Computed values

| compound | symmetry | case | functional | remark | result |
|---|---|---|---|---|---|
| HfZrH4 | C2/m | (010) surface, 7.0 Å film | LDA | - | electronic DOS in a window of about ±0.2 eV centered on the Fermi energy 0.372 states/eV per atom |
| IrO2 | P42/mnm | - | LDA | - | electronic DOS in a window of about ±0.2 eV centered on the Fermi energy 0.496 states/eV per atom |
| Ru3Ga intermetallic | No. 194 | - | optB88-vdW | - | electronic DOS in a window of about ±0.2 eV centered on the Fermi energy 1.425 states/eV per atom |
| NbSnS2Se2 | No. 8 | - | PBE+D3(BJ) | - | electronic DOS in a window of about ±0.2 eV centered on the Fermi energy 0.398 states/eV per atom |
| copper tin oxide (CuSnO2) | No. 99 | 2D sheet, 1 ML | PBE+D3(BJ) | doubtful | electronic DOS in a window of about ±0.2 eV centered on the Fermi energy 0.240 states/eV per atom |
| NbSe2 | R-3m | - | LDA | - | electronic DOS in a window of about ±0.2 eV centered on the Fermi energy 0.580 states/eV per atom; average electron speed at the Fermi level 4.828 10⁵ m/s |
| RuCo5Ni intermetallic | No. 8 | (010) facet, t_film = 3.8 Å | PBE | - | electronic DOS in a window of about ±0.2 eV centered on the Fermi energy 1.567 states/eV per atom; spin polarization P close to the Fermi level -61.22 %; maximum site-projected spin moment 1.963 μ_B |
| CsCl-type TaW | - | (110) facet, t_film = 11.5 Å | r2SCAN | - | electronic DOS in a window of about ±0.2 eV centered on the Fermi energy 0.776 states/eV per atom |
| Li4Mg2AuGa | R3m | (11-20) surface, 4.6 Å film | RPBE+D3 | doubtful | electronic DOS in a window of about ±0.2 eV centered on the Fermi energy 0.308 states/eV per atom |
| ordered In0.5Ga0.5Sb | No. 8 | - | PBEsol | - | electronic DOS in a window of about ±0.2 eV centered on the Fermi energy 0.411 states/eV per atom |
| Ti2CO | No. 166 | (10-10) facet, t_film = 5.2 Å | PBEsol | - | electronic DOS in a window of about ±0.2 eV centered on the Fermi energy 0.611 states/eV per atom |
| ordered Hf0.5Ti0.5N | No. 59 | (001) facet, t_film = 5.3 Å | PBE | - | electronic DOS in a window of about ±0.2 eV centered on the Fermi energy 0.409 states/eV per atom |